* amorphous Al2O3 surface with an OH density of 7.2 nm⁻², reaction C3H9OSi* + H2 → C3H10OSi + H* at a full inhibitor layer of hexamethyldisilazane (bound by SiMe3(NHSiMe3) + H* → SiC3H9* + SiC3H11N; 2.7 per nm²), 10 Pa gas pressure, 1.11 nm² cell: transition-state theory on rev-vdW-DF2//r²SCAN+rVV10 (remark: r2SCAN+rVV10 missed its lab check on layers' densities and losses; one patch of a glass that a learned potential made; the slab has a lower form) log10 of the net rate per site in s⁻¹, ignoring competing reactions (150 °C) -17.9, log10 of the net rate per site in s⁻¹, ignoring competing reactions (250 °C) -13.8, log10 of the net rate per site in s⁻¹, ignoring competing reactions (350 °C) -11.2, log10 of the net rate per site in s⁻¹, ignoring competing reactions (450 °C) -9.3